## trigonal Mo4STe7 (#156), -1.2% equibiaxial strain in (0001)
rev-vdW-DF2 results
energy relative to the unstrained cell: 3.562 meV/atom
mean in-plane stress, positive in tension: -1.940 GPa

## rhombohedral YGa4N5 (#166)
PET-MAD-S 1.6 (machine-learned potential) results
elastic constant C44: 101.0 GPa
Poisson's ratio (Hill average): 0.291
longitudinal speed of sound in a polycrystal: 7.294 km/s
transverse speed of sound in a polycrystal: 3.961 km/s
elastic Debye temperature: 603.0 K